{"formula": "Zn3WN4", "sg": "I-42m", "xc": "DFT (PBEsol)", "lowest zone-centre optic mode frequency (negative when imaginary) [cm-1]": 141.0, "mean phonon thermal conductivity κph at a temperature of 300 K [W m-1 K-1]": 41.68, "κ_lat ⊥ c at 300 K [W m-1 K-1]": 41.41, "average κL at 300 K (isotopically pure) [W m-1 K-1]": 47.02}
{"formula": "HfSnSe4", "sg": "P2/m", "case": "same cell size and shape as HfTiSe4", "xc": "vdW-DF2", "lowest zone-centre optic mode frequency (negative when imaginary) [cm-1]": 32.83}
{"formula": "Ti6O", "sg": "P-31m", "case": "ε_biax = -2% in the (11-20) plane", "xc": "DFT (PBEsol)", "lowest zone-centre optic mode frequency (negative when imaginary) [cm-1]": 145.9}
{"formula": "Ag2ZnSiTe4", "sg": "I-4", "case": "same cell size and shape as Ag2ZnTiTe4", "xc": "r2SCAN meta-GGA", "lowest zone-centre optic mode frequency (negative when imaginary) [cm-1]": 31.70}
{"formula": "Ru5Ge", "sg": "P2/m", "case": "+2% strain along [010], no Poisson relaxation", "xc": "DFT (PBEsol)", "remark": "doubtful: it relaxed to a cell whose proportions differ from the given one's by over 8%", "lowest zone-centre optic mode frequency (negative when imaginary) [cm-1]": 49.15}
{"formula": "Cd2STe", "sg": "Pmn21", "xc": "DFT-LDA", "lowest zone-centre optic mode frequency (negative when imaginary) [cm-1]": 25.49}
{"formula": "cubic CaSiO3 perovskite", "sg": "Pm-3m", "case": "+1.5% biaxial strain in the (110) plane", "xc": "optPBE-vdW", "lowest zone-centre optic mode frequency (negative when imaginary) [cm-1]": 192.4}
{"formula": "LaIn2BiTe4", "sg": "P2/m", "case": "ε_biax = +3.6% in the (001) plane", "xc": "DFT-LDA", "lowest zone-centre optic mode frequency (negative when imaginary) [cm-1]": 13.67}
{"formula": "Li3CeBi2", "sg": "P-3m1", "xc": "PET-OMat-S (machine-learned potential)", "lowest zone-centre optic mode frequency (negative when imaginary) [cm-1]": 61.54}
{"formula": "ordered InP0.25As0.25Sb0.5", "sg": "Pmm2", "case": "ε_biax = -0.5% in the (001) plane", "xc": "DFT (PBEsol)", "lowest zone-centre optic mode frequency (negative when imaginary) [cm-1]": 32.59}
{"formula": "Cs2MgSiTe4", "sg": "I-42m", "xc": "PET-OMat-S (machine-learned potential)", "lowest zone-centre optic mode frequency (negative when imaginary) [cm-1]": 32.93}
{"formula": "ZrIrAl", "sg": "P6_3/mmc", "xc": "PET-OMat-S (machine-learned potential)", "lowest zone-centre optic mode frequency (negative when imaginary) [cm-1]": -112.0}
{"formula": "CaIr2SiPb", "sg": "I4mm", "xc": "r2SCAN meta-GGA", "lowest zone-centre optic mode frequency (negative when imaginary) [cm-1]": 95.19}
{"formula": "3R graphite (carbon)", "case": "+2% strain along [11-20], no Poisson relaxation", "xc": "GFN1-xTB (tight binding)", "lowest zone-centre optic mode frequency (negative when imaginary) [cm-1]": 774.3}
{"formula": "PtAg3", "sg": "Pm-3m", "case": "ε_biax = -1% in the (111) plane", "xc": "HSE06 hybrid DFT", "lowest zone-centre optic mode frequency (negative when imaginary) [cm-1]": 111.7}
{"formula": "Mg3BeS2Se2", "sg": "R3m", "xc": "PET-MAD-S 1.6 (machine-learned potential)", "lowest zone-centre optic mode frequency (negative when imaginary) [cm-1]": 42.18}
{"formula": "LaAlTe2", "sg": "Pm", "xc": "DFT-LDA", "lowest zone-centre optic mode frequency (negative when imaginary) [cm-1]": 78.01}
{"formula": "Hf2WPd", "sg": "P4/mmm", "case": "+4.5% uniaxial strain along [110], other dimensions held", "xc": "PET-OMat-S (machine-learned potential)", "lowest zone-centre optic mode frequency (negative when imaginary) [cm-1]": 73.21}
{"formula": "Nb2Rh", "sg": "I4/mcm", "xc": "BEEF-vdW", "lowest zone-centre optic mode frequency (negative when imaginary) [cm-1]": 114.6}
{"formula": "ordered Cd0.6Hg0.4Se0.2Te0.8", "sg": "I-4m2", "xc": "Stillinger-Weber (force field)", "lowest zone-centre optic mode frequency (negative when imaginary) [cm-1]": 35.60}
{"formula": "W2TiSiC4", "sg": "P3m1", "case": "ε_biax = -1% in the (0001) plane", "xc": "DFT (PBEsol)", "lowest zone-centre optic mode frequency (negative when imaginary) [cm-1]": 60.36}
{"formula": "TaNbCuAl3", "sg": "R3m", "case": "uniaxially strained by +2% along [1-100]", "xc": "vdW-DF3-opt2", "lowest zone-centre optic mode frequency (negative when imaginary) [cm-1]": 111.6}
{"formula": "Zr2Ni2AlSb", "sg": "I-42d", "xc": "HSE06 hybrid DFT", "lowest zone-centre optic mode frequency (negative when imaginary) [cm-1]": 105.9}
{"formula": "ordered Ba0.25Sr0.75HP", "sg": "Imm2", "xc": "HSE06 hybrid DFT", "lowest zone-centre optic mode frequency (negative when imaginary) [cm-1]": -317.8}